{"formula": "ordered PbSe0.375Te0.625", "sg": "P2/m, no. 10", "xc": "PBEsol", "E_form [eV per atom]": -0.4}